Simulation summary

1. rhombohedral K4ZnSb2 [R-3m], (11-20) facet, 5.9 Å thin film: HSE06 electron affinity 1.49 eV
2. CsAuTe [Pmma], (001) surface, 21.8 Å film: PBEsol+D3(BJ) electron affinity 1.83 eV
3. Bi3InSb2Te9, neutral Te vacancy (VTe) (site 2 of 9) in a sheet, 30-site supercell: r2SCAN+rVV10 (remark: doubtful) electron affinity 4.58 eV
4. BiRhBr6, neutral Bi vacancy (VBi) in a sheet, 32-site supercell: PBEsol electron affinity 6.30 eV
5. KNaPH [P3m1], (11-20) surface, 12.4 Å film: TM electron affinity 1.74 eV
6. Hf2TiS6, neutral S on the Hf site (SHf) in a sheet, 36-site supercell: HISS (remark: doubtful) electron affinity 4.99 eV
7. GeI2 [P-3m1], sheet, 4 layers: r2SCAN+rVV10 electron affinity 3.68 eV
8. Rb2NbO3F, (100) surface slab, ≈10 Å thick, Rb → Na substitution at the outermost Rb sites: HSE06 electron affinity 3.33 eV
9. In2S3 [Cm], sheet, 2 layers: rVV10 (remark: doubtful) electron affinity 5.39 eV
10. rhombohedral MgLa2HfO6 [R-3], (11-20) facet, 11.4 Å thin film: PBEsol electron affinity 2.03 eV
11. AlNbO4 [C2/c], (110) surface, 8.6 Å film: HSE06 electron affinity 3.38 eV
12. orthorhombic Cs2TlSb [Imm2], (100) facet, 9.2 Å thin film: r2SCAN+D3(BJ)-ATM+SOC electron affinity 1.08 eV
13. trigonal TlMnVCl6 [P312], (11-20) facet, 12.6 Å thin film: r²SCAN electron affinity 5.74 eV
14. tetragonal K2LiScCl6 [I4/m], (100) facet, 13.8 Å thin film: HISS electron affinity 2.75 eV
15. monoclinic Ba2GeNAs [P21/m], (010) facet, 10.4 Å thin film: r²SCAN electron affinity 2.56 eV
16. orthorhombic AuSn4Sb3 [Pmn21], (110) facet, 12.0 Å thin film: r2SCAN+SOC electron affinity 4.32 eV
17. orthorhombic TlFeBr4 [Pnna], (001) facet, 10.1 Å thin film: PBEsol (remark: not the ground state) electron affinity 5.64 eV
18. hexagonal LiBaP [P-6m2], (11-20) facet, 8.7 Å thin film: WC electron affinity 1.39 eV
19. monoclinic SnGeSe2 [P21/c], freestanding sheet, 2L: LDA electron affinity 3.84 eV
20. Li2TlAsI6, (11-20) surface slab, thickness: approx. 11 Å, indexing: ordered cell, substitution: Br for outermost I: PBEsol (remark: doubtful: a label or description may not fit the structure that was computed) electron affinity 4.40 eV
21. rhombohedral BaSrNCl [R3m], (11-20) facet, 7.9 Å thin film: r2SCAN+D4+SOC electron affinity 1.05 eV
22. orthorhombic SrCaMgP2 [Cmc21], (110) facet, 8.2 Å thin film: LDA electron affinity 2.45 eV
23. In3GaAs4 [P3m1], (11-20) surface, 8.4 Å film: r²SCAN electron affinity 3.89 eV
24. orthorhombic In2Ga3As2Sb3 [Imm2], (100) facet, 8.6 Å thin film: HSE06 electron affinity 3.90 eV